Compound, Symmetry, Functional, Result
CaIr2Zn3, P6/mmm, r²SCAN, average Bader volume of Ca 13.4 Å^3; average Bader volume of Ir 23.1 Å^3; average Bader volume of Zn 14.4 Å^3
Nb6PtSn, Pm-3, r²SCAN, average Bader volume of Nb 16.3 Å^3; average Bader volume of Pt 23.4 Å^3; average Bader volume of Sn 21.9 Å^3
Sr4PdAg3, Pmm2, r²SCAN, average Bader volume of Sr 22.8 Å^3; average Bader volume of Pd 37.7 Å^3; average Bader volume of Ag 38.4 Å^3
Zr6Pb2O, P4/mnc, r²SCAN, average Bader volume of Zr 18.7 Å^3; average Bader volume of Pb 30.7 Å^3; average Bader volume of O 10.8 Å^3
Ba2Ca2BiSbN, I4mm, r²SCAN+rVV10, average Bader volume of Ba 30.3 Å^3; average Bader volume of Ca 14.2 Å^3; average Bader volume of Bi 54.6 Å^3; average Bader volume of Sb 53.7 Å^3; average Bader volume of N 20.4 Å^3
C26H39Cl2N2O4Sc, C2, r²SCAN+rVV10, average Bader volume of N 13.1 Å^3; average Bader volume of H 6.5 Å^3; average Bader volume of Sc 9.5 Å^3; average Bader volume of C 8.6 Å^3; average Bader volume of O 13.4 Å^3; average Bader volume of Cl 34.1 Å^3
AgScTe2, R3m, r²SCAN+rVV10, average Bader volume of Ag 24.7 Å^3; average Bader volume of Sc 11.8 Å^3; average Bader volume of Te 39.2 Å^3
BaLaNiS3, Cmcm, r²SCAN+rVV10, average Bader volume of Ba 26.4 Å^3; average Bader volume of La 20.5 Å^3; average Bader volume of Ni 13.8 Å^3; average Bader volume of S 28.7 Å^3
cubic Laves phase PuAl2, -, r²SCAN, average Bader volume of Pu 22.9 Å^3; average Bader volume of Al 18.6 Å^3
Ba2Sr2In3, R-3m, r²SCAN, average Bader volume of Ba 37.4 Å^3; average Bader volume of Sr 24.1 Å^3; average Bader volume of In 54.3 Å^3
BaZnSb2, I4/mmm, r²SCAN+rVV10, average Bader volume of Ba 28.1 Å^3; average Bader volume of Zn 16.9 Å^3; average Bader volume of Sb 37.0 Å^3
TaNbNi, Fddd, r²SCAN, average Bader volume of Ta 16.7 Å^3; average Bader volume of Nb 15.6 Å^3; average Bader volume of Ni 14.3 Å^3
Sr3Ga2Sn2, Immm, r²SCAN, average Bader volume of Sr 22.3 Å^3; average Bader volume of Ga 28.5 Å^3; average Bader volume of Sn 46.5 Å^3
K2Pt(CO3)2, C2/m, r²SCAN, average Bader volume of K 19.5 Å^3; average Bader volume of Pt 21.7 Å^3; average Bader volume of C 3.0 Å^3; average Bader volume of O 14.8 Å^3
Na3CrV3S8, R3m, r²SCAN, average Bader volume of Na 9.0 Å^3; average Bader volume of Cr 9.6 Å^3; average Bader volume of V 9.4 Å^3; average Bader volume of S 26.8 Å^3
Ti8WBi2, C2/m, r²SCAN, average Bader volume of Ti 14.2 Å^3; average Bader volume of W 28.9 Å^3; average Bader volume of Bi 31.8 Å^3
Y2Ni2Ir2P3, I-4m2, r²SCAN, average Bader volume of Y 14.0 Å^3; average Bader volume of Ni 15.3 Å^3; average Bader volume of Ir 17.4 Å^3; average Bader volume of P 16.2 Å^3
Y3ScMg4, P4/mmm, r²SCAN, average Bader volume of Y 23.7 Å^3; average Bader volume of Sc 19.4 Å^3; average Bader volume of Mg 30.7 Å^3
V2Ni9Ge, P4/mmm, r²SCAN, average Bader volume of V 9.1 Å^3; average Bader volume of Ni 11.2 Å^3; average Bader volume of Ge 12.7 Å^3
MoNi4Ru, Cmcm, r²SCAN, average Bader volume of Mo 12.8 Å^3; average Bader volume of Ni 10.8 Å^3; average Bader volume of Ru 14.3 Å^3
La5BiS4, I4/mmm, r²SCAN+rVV10, average Bader volume of La 23.4 Å^3; average Bader volume of Bi 39.2 Å^3; average Bader volume of S 30.0 Å^3
La5Co2Cu, I4/mcm, r²SCAN, average Bader volume of La 26.7 Å^3; average Bader volume of Co 23.1 Å^3; average Bader volume of Cu 29.4 Å^3
HfTiI6, C2/m, r²SCAN+U+rVV10, average Bader volume of Hf 14.0 Å^3; average Bader volume of Ti 12.8 Å^3; average Bader volume of I 46.2 Å^3
RbCuFe2Cl8, C2/m, r²SCAN+U+rVV10, average Bader volume of Rb 28.7 Å^3; average Bader volume of Cu 11.4 Å^3; average Bader volume of Fe 11.4 Å^3; average Bader volume of Cl 30.5 Å^3